In5GaAl2As8 (Amm2, no. 38)
functional: r²SCAN+rVV10
mean atomic volume: 25.9 Å3/atom

MnSe (P4/nmm), Bi substituting for Se, 1 in 16
functional: r²SCAN+rVV10
lattice constant a: 4.197 angstrom
c lattice constant: 5.362 angstrom
doped-site bond distance d_avg, averaged over the 4 nearest neighbours: 2.826 angstrom
relative change in volume per atom: 1.442 %